First-principles data

| Crystal | Case | Theory | Remark | Nuclear quadrupole coupling constant C_Q of ⁶⁷Zn [MHz] |
|---|---|---|---|---|
| amorphous InGaZnO4 quenched at 270 K/ps | Zn atom (bonded to 3 O and 1 H; to 3 O without the defect; 1.89 Å from the defect) at an O vacancy holding two H (charge 0; as two H on metals; the missing O was bonded to 2 In and 1 Ga; nearest metals Ga at 1.8 Å, In at 2.3 Å, Zn at 2.8 Å, In at 2.9 Å and Zn at 3.5 Å) | HSE06 on r²SCAN geometries | such values missed their lab check; a learned potential made the glass; includes a lasting rearrangement of the glass | 44.5 |